DFT results

crystal  space group  system  functional  EA [eV]
ZrTiO4  P21  (100) surface, 9.7 Å film  DFT-PBE  4.44
InGa2PSb2  I-4m2  (100) surface, 8.5 Å film  DFT-PBEsol  4.34